HSE06 run on HgMg4Se2Te3 in R3m finished: theoretical band gap = 1.56 eV